SnSc₄C₂Se in P6̄m2
functional: LDA
density of states within about 0.2 eV of the Fermi level: 0.264 states/eV per atom

ZnNaK₂F₆ in I4/m
functional: PBEsol
density of states within about 0.2 eV of the Fermi level: 0.862 states/eV per atom
elastic constant C11: 67.39 GPa
elastic constant C12: 35.03 GPa
elastic constant C13: 30.05 GPa
elastic constant C33: 76.66 GPa
elastic constant C44: -0.92 GPa

GaTi₂N MAX phase
functional: MS1
density of states within about 0.2 eV of the Fermi level: 0.389 states/eV per atom

Ni₇Rh in Fm3̄m, -0.8% biaxial strain in the (001) plane
functional: LDA
density of states within about 0.2 eV of the Fermi level: 1.761 states/eV per atom
spin polarisation near the Fermi level: -50.71 %
largest spin moment on one atom: 0.750 μB
magnetocrystalline anisotropy (positive for an easy axis): -0.008 meV/atom
magnetocrystalline anisotropy per volume (positive for an easy axis): -0.128 MJ/m³
orbital moment of the most magnetic element: 0.043 μB

Au₃Li₂Er in P4/mmm, on the lattice of LaLi2Au3
functional: PBEsol
density of states within about 0.2 eV of the Fermi level: 1.609 states/eV per atom
spin polarisation near the Fermi level: -81.02 %
largest spin moment on one atom: 2.419 μB

Ni₄Co₃Fe in Immm
functional: r2SCAN
density of states within about 0.2 eV of the Fermi level: 0.788 states/eV per atom
spin polarisation near the Fermi level: -65.60 %
largest spin moment on one atom: 2.943 μB

WScMg₂O₆ in R3
functional: PBEsol
density of states within about 0.2 eV of the Fermi level: 0.656 states/eV per atom

Pb₂IrCa in Cmcm, -2% biaxial strain in the (001) plane
functional: SG4
density of states within about 0.2 eV of the Fermi level: 0.511 states/eV per atom

Bi₂CuZr₆ in P6̄2m
functional: WC
density of states within about 0.2 eV of the Fermi level: 0.846 states/eV per atom

CoRuSc₄ in I422, at 2 GPa
functional: AM05
density of states within about 0.2 eV of the Fermi level: 1.052 states/eV per atom

ordered Zr₁.₅Ti₁.₅Ga in P6̄m2
functional: LDA
remark: doubtful: the average over energy may be far from the value at the Fermi level itself, and can even change the other way
density of states within about 0.2 eV of the Fermi level: 0.961 states/eV per atom

ZnAu₄Hf in F4̄3m, on the lattice of HfCu4Zn
functional: LDA
density of states within about 0.2 eV of the Fermi level: 0.209 states/eV per atom

NiPtCoMn in Pmmm
functional: PBEsol
remark: doubtful
density of states within about 0.2 eV of the Fermi level: 1.333 states/eV per atom
mean Fermi velocity: 2.409 10⁵ m/s
spin polarisation near the Fermi level: 15.42 %

BiPt₆Sc in P4/mmm
functional: r2SCAN
density of states within about 0.2 eV of the Fermi level: 0.418 states/eV per atom

ordered Ba₁.₅Ca₀.₅LaN₂ in Pm, at 4.5 GPa
functional: BEEF-vdW
density of states within about 0.2 eV of the Fermi level: 0.331 states/eV per atom

InAg₂Pr in Fm3̄m
functional: PBEsol
remark: not the ground state
density of states within about 0.2 eV of the Fermi level: 2.491 states/eV per atom
mean Fermi velocity: 1.053 10⁵ m/s
spin polarisation near the Fermi level: 82.18 %
shear modulus (Hill average): 23.93 GPa
Young's modulus (Hill average): 65.08 GPa
elastic constant C11: 98.56 GPa

Ge2Te3 in P-31m, +1.5% uniaxial strain along [0001]
functional: HSE06
density of states within about 0.2 eV of the Fermi level: 0.304 states/eV per atom

PbCu₆ in R3̄m
functional: r2SCAN
density of states within about 0.2 eV of the Fermi level: 0.292 states/eV per atom

Hf2SiPTe2 in P-4m2
functional: MS1
density of states within about 0.2 eV of the Fermi level: 0.214 states/eV per atom

Al₂Ag₅ in P1̄
functional: r2SCAN
density of states within about 0.2 eV of the Fermi level: 0.256 states/eV per atom

Pb₄CoMn₃Y₂ in P4̄m2
functional: r2SCAN
remark: not the ground state; doubtful: two programs disagree under PBEsol
density of states within about 0.2 eV of the Fermi level: 0.456 states/eV per atom
spin polarisation near the Fermi level: -44.66 %

Ti3HfCN3 in P4/mmm, +4.5% uniaxial strain along [110], other dimensions held
functional: r2SCAN
density of states within about 0.2 eV of the Fermi level: 0.404 states/eV per atom
energy relative to the unstrained cell: 32.52 meV/atom
uniaxial stress, positive in tension: 21.22 GPa

Rb2Al2PbSn in P4mm, +2.25% shear strain between [110] and [001]
functional: PBEsol
remark: doubtful
density of states within about 0.2 eV of the Fermi level: 0.177 states/eV per atom

LiMgPdSn-type GaCoFeMn, +0.75% biaxial strain in the (001) plane
functional: r2SCAN
density of states within about 0.2 eV of the Fermi level: 0.802 states/eV per atom
mean Fermi velocity: 2.967 10⁵ m/s
spin polarisation near the Fermi level: -48.46 %
largest spin moment on one atom: 3.173 μB
energy relative to the unstrained cell: -11.70 meV/atom
mean in-plane stress, positive in tension: -6.805 GPa

Bi₂SnHg in Fm3̄m
functional: WC
remark: doubtful
density of states within about 0.2 eV of the Fermi level: 0.664 states/eV per atom
mean Fermi velocity: 8.116 10⁵ m/s

Co₃Ru₅ in Im3̄m
functional: PBEsol+SOC
density of states within about 0.2 eV of the Fermi level: 2.162 states/eV per atom
largest spin moment on one atom: 1.430 μB
largest orbital moment on one atom, in size: 0.098 μB

ordered Zr₀.₈Ti₀.₂S in C2/m
functional: LDA+U
density of states within about 0.2 eV of the Fermi level: 0.515 states/eV per atom

GaCoVRu in F4̄3m
functional: r²SCAN-L
density of states within about 0.2 eV of the Fermi level: 0.710 states/eV per atom
mean Fermi velocity: 2.068 10⁵ m/s
spin polarisation near the Fermi level: 93.35 %
largest spin moment on one atom: 0.916 μB

Au₅Ta in P6̄2m
functional: r2SCAN
density of states within about 0.2 eV of the Fermi level: 0.351 states/eV per atom

Ge2PbC2 in C2/m
functional: PBEsol
remark: doubtful: the k-mesh, or the interpolation on it, may be too coarse
density of states within about 0.2 eV of the Fermi level: 0.304 states/eV per atom

PtGe₄S₂Te₃ in Cm
functional: HSE06
density of states within about 0.2 eV of the Fermi level: 0.304 states/eV per atom

MgAu2Ga in P63/mmc, +0.5% biaxial strain in the (11-20) plane
functional: r²SCAN+rVV10
density of states within about 0.2 eV of the Fermi level: 0.206 states/eV per atom